Simulation summary

According to PBEsol, rhombohedral GePb9 (#160) (remark: without LO-TO splitting) has an ω_max(Γ) of 159 cm^-1.
At the HISS level, trigonal rubidium tellurite (#150) (-1.5% biaxial strain parallel to (0001)) (remark: without LO-TO splitting) shows an ω_max(Γ) of 832 cm^-1.
According to r2SCAN, rhombohedral AgF6K (#166) (external pressure of 6 GPa) (remark: without LO-TO splitting) has an ω_max(Γ) of 654 cm^-1.
At the PBEsol level, tetragonal Ba2N4TiZr (#82) (in the Ba2HfZrN4 lattice) (remark: without LO-TO splitting) shows an ω_max(Γ) of 777 cm^-1.
At the PET-MAD-S 1.6 (machine-learned potential) level, Zr3Ti3Ge2As (P-62m) (+2% biaxial strain in the (0001) plane, other dimensions held) (remark: without LO-TO splitting) shows an ω_max(Γ) of 272 cm^-1.
According to r2SCAN, CsRbAgSb (Ama2) (remark: without LO-TO splitting) has an ω_max(Γ) of 186 cm^-1.
At the PBEsol level, tetragonal In2OTi6 (#123) (remark: without LO-TO splitting) shows an ω_max(Γ) of 538 cm^-1.
According to PBEsol, CdGePAs (I212121) (remark: without LO-TO splitting) has an ω_max(Γ) of 352 cm^-1.
At the PET-OMat-S (machine-learned potential) level, tetragonal Cu3Rh2 (#139) (external pressure of 4 GPa) (remark: without LO-TO splitting) shows an ω_max(Γ) of 255 cm^-1.
According to PBEsol, tetragonal Co2NbSb2V (#115) (remark: without LO-TO splitting) has an ω_max(Γ) of 257 cm^-1.
According to r2SCAN, rhombohedral AlInN4Sc2 (#160) (remark: without LO-TO splitting) has an ω_max(Γ) of 697 cm^-1.
According to HSE06, tetragonal AlCoGe (#129) (+2% biaxial strain parallel to (110)) (remark: without LO-TO splitting) has an ω_max(Γ) of 341 cm^-1.
At the optB88-vdW level, PtRh (P-6m2) (remark: without LO-TO splitting) shows an ω_max(Γ) of 205 cm^-1.
According to PBEsol, tetragonal CdMgO4Zn2 (#121) (remark: without LO-TO splitting) has an ω_max(Γ) of 540 cm^-1.
At the MACE-MPA-0 (machine-learned potential) level, tetragonal Co6TaW (#123) (remark: without LO-TO splitting) shows an ω_max(Γ) of 249 cm^-1.
According to PBEsol, tetragonal B2NP (#115) (+1.5% biaxial strain parallel to (110)) (remark: without LO-TO splitting) has an ω_max(Γ) of 953 cm^-1.